Computed values

* OsRh36Sn23 (space group R3): r²SCAN (remark: the magnetic order is undecided) maximum local magnetic moment 1.34 μ_B, saturation magnetization 0.03 T, magnitude of the spin polarisation P at the Fermi energy 0.00 %, ferromagnetic stabilization energy relative to the lowest competing magnetic order 3 meV per magnetic atom